Calculated properties

Q: What does HSE06 ΔSCF on r2SCAN+rVV10 geometries give for a surface Al atom (bonded to 4 O, and to Cl of the adsorbate; 3.1 Å below the adsorbate-free surface's top heavy atom) beside reacted HfCl4 (split into Cl3Hf (on F and O) and Cl (on Al)) on amorphous Al2O3 bearing 7.2 fluorine atoms per square nanometer (coverage 0.90 × 10¹⁴ cm⁻²) (remark: its lab check passed, but had no case like this; one small patch, and a learned potential made the glass; the surface is metastable, as it has a lower form; its calibration, in a metal, may not carry over; other products may be lower)?
A: The Al 2p3/2 XPS peak position on a binding-energy scale zeroed at the adsorbate-free surface's vacuum level and calibrated with one measured line is 80.86 eV.